At the PBEsol on HSE06 geometries level, interstitial iridium in GaAs (charge +2, spin 1/2, about Cs symmetry, nucleus: As with 1 Ir at 2.44 Å and 3 Ga at 2.48 Å, 2.44 Å from the atom with the most spin) (remark: the isotropic part lacks core polarization; in a test radical the isotropic part was over 25% off the all-electron value) shows a Fermi contact hyperfine constant of ⁷⁵As of 99.6 MHz and a b(⁷⁵As) (anisotropic hf term, A∥ = a + 2b) of 36.6 MHz.